DFT results

Q: What does r2SCAN give for HfTiTcB2 in Pmc21?
A: The formation energy is -0.87 eV/atom.

Task: estimate the r2SCAN+rVV10 result for Rb2TeI2Cl4 in P-1.
Answer: density 3.72 g/cm³ and cohesive energy 2.66 eV/atom